DFT results

## sulvanite-type Cu3TaSe4 (P-43m)
MACE-MPA-0 (machine-learned potential) results
formation energy: -0.5 eV/atom

## CsTlSnCl6 (F-43m)
WC results
formation energy: -1.3 eV/atom

## Al4LaO12Y3 (Im-3m, No. 229)
PBE results
formation energy: -3.2 eV/atom

## AuCuSn8 (C222, No. 21)
PBE results
formation energy: 0.0 eV/atom

## CoNiPt6Si8 (Cm)
PET-OMat-S (machine-learned potential) results
formation energy: -0.6 eV/atom

## O7Sb2Si (P6_3/m, No. 176)
SCAN results
remark: doubtful: it includes the strain energy of another functional's geometry
formation energy: -1.7 eV/atom

## CWZr (P3m1, No. 156)
PBE results
formation energy: -0.4 eV/atom

## AsB (P-6m2, No. 187)
rev-vdW-DF2 results
remark: doubtful
formation energy: 0.4 eV/atom

## ordered Sr0.5Ca0.5ZrO3 (I-42m, No. 121)
MACE-MPA-0 (machine-learned potential) results
formation energy: -3.4 eV/atom

## CrGeTe2 (Pnnm)
vdW-DF-cx results
remark: doubtful: it includes the strain energy of another functional's geometry
formation energy: 0.0 eV/atom

## ordered Mg0.25Zn0.75O (Pm-3m, No. 221)
PBEsol results
formation energy: -1.7 eV/atom

## ordered Sn0.5Ge0.5S2 (P2/m, No. 10), ultrathin sheet, layer count 1
PBE+D3(BJ) results
formation energy: -0.4 eV/atom

## ordered Hf0.4Zr0.6N (Immm, No. 71)
revPBE results
formation energy: -1.8 eV/atom

## IrPtGe2 (Pmn21)
PET-MAD-S 1.6 (machine-learned potential) results
formation energy: -0.4 eV/atom

## CrCsP2Te7 (C2, No. 5)
LDA results
remark: doubtful: it includes the strain energy of another functional's geometry
formation energy: 0.0 eV/atom

## Ge4SeS3, sheet
r2SCAN results
remark: doubtful: it includes the strain energy of another functional's geometry
formation energy: -0.1 eV/atom

## Nb8Ni2SnSi (P422)
LAK results
remark: doubtful: it includes the strain energy of another functional's geometry
formation energy: -0.1 eV/atom

## ordered PbPtS1.5Se2.5, ultrathin sheet
PBE results
formation energy: -0.2 eV/atom

## 6R-Se2Ta, ultrathin sheet, layer count 1
PBE results
remark: doubtful: it includes the strain energy of another functional's geometry
formation energy: -0.8 eV/atom

## AgCs2F6Y (Fm-3m, No. 225)
SevenNet-l3i5 (machine-learned potential) results
formation energy: -3.0 eV/atom

## AsGa5NP3 (Imm2, No. 44)
PBEsol results
formation energy: -0.3 eV/atom

## MnFePdNi5 (Amm2)
LAK results
remark: doubtful: it includes the strain energy of another functional's geometry
formation energy: -0.2 eV/atom

## CdMgO3Zn (Cm, No. 8)
PBEsol results
formation energy: -1.7 eV/atom

## RbBr (Pm-3m)
PBE+D3(BJ) results
remark: doubtful: it includes the strain energy of another functional's geometry
formation energy: -2.0 eV/atom
observed: RbBr (NaCl type, Fm-3m): formation enthalpy = -395 kJ/mol

## TiAl (P4/nmm)
PBEsol results
formation energy: -0.2 eV/atom
observed: TiAl (P4/mmm): formation enthalpy = -72.8 kJ/mol (298 K)

## ordered Ga0.5Al0.5P (Pmc2_1, No. 26)
PET-MAD-S 1.6 (machine-learned potential) results
formation energy: -0.6 eV/atom

## Cd2F9K3Mg (P-3m1, No. 164)
PET-MAD-S 1.6 (machine-learned potential) results
formation energy: -3.0 eV/atom

## TiTaRu2 (P4/mmm)
WC results
remark: doubtful: it includes the strain energy of another functional's geometry
formation energy: -0.5 eV/atom

## Bi3SbTe6 (Pm, No. 6)
PBE+D3(BJ) results
formation energy: -0.2 eV/atom

## ordered Ga0.8Al0.2As (Imm2, No. 44)
PBE results
remark: doubtful: it includes the strain energy of another functional's geometry
formation energy: -0.4 eV/atom

## CsKRb2I2Br2 (I-4m2)
MS2 results
remark: doubtful: it includes the strain energy of another functional's geometry
formation energy: -1.8 eV/atom

## HfSeTe (P3m1, No. 156)
PET-MAD-S 1.6 (machine-learned potential) results
remark: doubtful: it includes the strain energy of another functional's geometry
formation energy: -1.2 eV/atom